rhombohedral calcium nitride Ca2N in R-3m, (0001)-oriented surface, Ca termination above N | r2SCAN+rVV10 | cleavage energy Ecl 70.5 meV/Å² | direction-averaged surface stress (tensile positive) -0.2 N/m
ScOI in C2/m, (100) surface, ending in I over I and 2 Sc | r2SCAN+rVV10 | cleavage energy Ecl 14.5 meV/Å² | direction-averaged surface stress (tensile positive) 0.0 N/m
monoclinic tantalum nickel telluride TaNi2Te3 in P2_1/m, (10-1)-oriented surface, 2 Te termination above Te | r2SCAN+rVV10 | cleavage energy Ecl 24.0 meV/Å² | direction-averaged surface stress (tensile positive) 0.2 N/m
monoclinic GeSeS in P2_1/c, (100)-oriented surface, SeS termination above Ge | r2SCAN+rVV10 | cleavage energy Ecl 16.8 meV/Å² | direction-averaged surface stress (tensile positive) 0.0 N/m
beta-GeS2 in P2_1/c, (001)-oriented surface, 3 S termination above 2 S | r2SCAN+rVV10 | cleavage energy Ecl 12.1 meV/Å² | direction-averaged surface stress (tensile positive) 0.0 N/m
monoclinic CuTe2I in P2_1/c, (001)-oriented surface, I termination above 2 Te | r2SCAN+rVV10 | cleavage energy Ecl 22.0 meV/Å² | direction-averaged surface stress (tensile positive) 0.1 N/m
tetragonal CaSbSe2F in P4/nmm, (001)-oriented surface, Se termination above Sb | r2SCAN+rVV10 | cleavage energy Ecl 28.9 meV/Å² | direction-averaged surface stress (tensile positive) 0.2 N/m
rhombohedral manganese platinum oxide MnPt3O8 in R-3m, (0001)-oriented surface, 4 O termination above MnPt3 | r2SCAN+rVV10 | cleavage energy Ecl 28.6 meV/Å² | direction-averaged surface stress (tensile positive) 0.3 N/m
beta′-As2Te3, (001)-oriented surface, 8 Te termination above As | r2SCAN+rVV10 | cleavage energy Ecl 21.8 meV/Å² | direction-averaged surface stress (tensile positive) 0.2 N/m
BaTe2F10 in C2/c, (100) surface, ending in F over F and Te | r2SCAN+rVV10 | cleavage energy Ecl 28.3 meV/Å² | direction-averaged surface stress (tensile positive) 0.1 N/m
hexagonal W2N3, (0001)-oriented surface, N termination above W | r2SCAN+rVV10 | cleavage energy Ecl 33.8 meV/Å² | direction-averaged surface stress (tensile positive) 0.1 N/m
orthorhombic TaNi2TeSe in Pnma, (001)-oriented surface, TeSe termination above 2 Ni | r2SCAN+rVV10 | cleavage energy Ecl 24.8 meV/Å² | direction-averaged surface stress (tensile positive) 0.2 N/m
orthorhombic scandium selenide ScSe5 in Cmcm, (010)-oriented surface, 2 Se termination above ScSe | r2SCAN+rVV10 | cleavage energy Ecl 18.5 meV/Å² | direction-averaged surface stress (tensile positive) 0.0 N/m
SiSeS in P21/c, (100) surface, ending in Se over S | r2SCAN+rVV10 | cleavage energy Ecl 14.1 meV/Å² | direction-averaged surface stress (tensile positive) 0.0 N/m
orthorhombic tantalum selenide TaSe5 in Cmcm, (010)-oriented surface, 2 Se termination above Se | r2SCAN+rVV10 | cleavage energy Ecl 18.5 meV/Å² | direction-averaged surface stress (tensile positive) 0.0 N/m
BiN2F3 in P21/m, (001) surface, ending in N over N | r2SCAN+rVV10 | cleavage energy Ecl 12.3 meV/Å² | direction-averaged surface stress (tensile positive) 0.0 N/m